At the BEEF-vdW level, chromium substituting for molybdenum (CrMo) in Na3MoCl6 in P-31c (1 in 4) shows a M_tot per cell of 11.96 Bohr magnetons and a highest spin moment of any atom of 2.931 Bohr magnetons.
According to r2SCAN+rVV10, a neutral Y interstitial in Y4FeGa12 in Im-3m (34-atom cell) (remark: doubtful) has a M_tot per cell of 3.277 Bohr magnetons.
According to DFT (LDA), Cr substituting for Zn in ZnTe in P6422 (1 in 12) (remark: doubtful: it includes the strain energy of another functional's geometry) has a substitutional energy of 1.58 eV.
At the DFT-PBEsol level, nickel substituting for iron (NiFe) in Sr2FeGa3 in P6_3/mmc (1 in 6) (remark: not the ground state) shows an electronic DOS in a window of about ±0.4 eV centered on the Fermi energy of 0.672 states/eV per atom, a spin polarization ratio near the Fermi energy of -29.93 %, a M_tot per cell of 9.352 Bohr magnetons and a highest spin moment of any atom of 2.210 Bohr magnetons.
At the DFT-PBEsol level, TiNbGe in I4/mmm shows a lowest optical-branch frequency at the BZ center (negative for an imaginary mode) of 114.0 cm⁻¹.
At the DFT-PBEsol level, calcium substituting for magnesium (CaMg) in MgLaY in I4mm (1 in 9) shows an electronic DOS in a window of about ±0.4 eV centered on the Fermi energy of 1.168 states/eV per atom.
At the MS-PBEl level, the (100) face of Cu3Al5 in C2/m (9.2 Å film) (remark: doubtful) shows an electronic DOS in a window of about ±0.2 eV centered on the Fermi energy of 0.256 states/eV per atom.
According to DFT-r2SCAN, Hf3Pd3Bi2Sb in P-6 (remark: doubtful: the cell and its end members may not have kept one structure) has a mixing enthalpy with respect to P-62m HfPdSb and P-62m HfPdBi of -15.02 meV per atom.
At the vdW-DF-cx level, Li2MgRuO4 in P2/m shows a calculated largest eigenvalue gap in the neighborhood of the Fermi level of 0.770 eV and a calculated energy gap between occupied and unoccupied states of 0.000 eV.
At the r2SCAN+SOC level, a neutral silver-site vacancy (VAg) (site 2 of 3) in CaAg6Al6 in C2/m (26-atom cell) shows an electronic DOS in a window of about ±0.4 eV centered on the Fermi energy of 0.281 states/eV per atom.
At the DFT-r2SCAN level, a neutral nitrogen-site vacancy (VN) in La2NTe in Cccm (32-atom cell) shows a mean radial displacement of the defect's first coordination shell (positive outward) of 0.178 angstrom and a maximum host-atom displacement Δr_max of 0.180 angstrom.
According to DFT (LDA), ZnHg3S4 in P6_3mc (remark: doubtful: it includes the strain energy of another functional's geometry) has a mixing enthalpy with respect to P63mc ZnS and P63mc HgS of 10.68 meV per atom.